First-principles data

PBEsol gives HfTi2O6 (P-31m) (remark: without LO-TO splitting) a highest zone-center phonon of 758 cm⁻¹.

PBEsol predicts that K2TaNbO6 (potassium tantalum niobium oxide) (No. 44) (biaxially strained by -2% in the (010) plane) (remark: without LO-TO splitting) has a highest zone-center phonon of 945 cm⁻¹.

PET-OMat-S (machine-learned potential) predicts that the Pt-Ni compound PtNi5 (No. 65) (remark: without LO-TO splitting) has a highest zone-center phonon of 265 cm⁻¹.

PBEsol gives SnC (P42/mnm) (+1% uniaxial strain along [001], other dimensions held) (remark: without LO-TO splitting) a highest zone-center phonon of 672 cm⁻¹.

r2SCAN+D3(BJ) gives Pt1 S1 Se3 Ti1 (No. 6) (biaxially strained by +0.75% in the (100) plane) (remark: without LO-TO splitting) a highest zone-center phonon of 416 cm⁻¹.

PET-OMAD-S (machine-learned potential) gives the Sr-Ca-Cd-Sn compound SrCaCd2Sn2 (No. 156) (at the lattice parameters of SrCaZn2Sn2) (remark: without LO-TO splitting) a highest zone-center phonon of 201 cm⁻¹.

PBEsol predicts that LaLuV2O8 (I-4m2) (+1% biaxial strain in the (001) plane, other dimensions held) (remark: without LO-TO splitting) has a highest zone-center phonon of 884 cm⁻¹.

r²SCAN gives In4 N4 S1 Zn1 (No. 160) (remark: without LO-TO splitting) a highest zone-center phonon of 598 cm⁻¹.

HSE06 predicts that As1 Ga4 In3 P6 (No. 160) (biaxially strained by +3% in the (0001) plane) (remark: without LO-TO splitting) has a highest zone-center phonon of 377 cm⁻¹.

HSE12s predicts that Ca3Bi2 (calcium bismuthide) (No. 164) (remark: doubtful: it relaxed to a cell whose proportions differ from the given one's by over 8%; without LO-TO splitting) has a highest zone-center phonon of 183 cm⁻¹.

SevenNet-l3i5 (machine-learned potential) predicts that the Nb-Al compound Nb5Al (No. 65) (remark: without LO-TO splitting) has a highest zone-center phonon of 327 cm⁻¹.

PET-OMAD-S (machine-learned potential) gives VAs2 (vanadium diarsenide) (No. 12) (remark: without LO-TO splitting) a highest zone-center phonon of 332 cm⁻¹.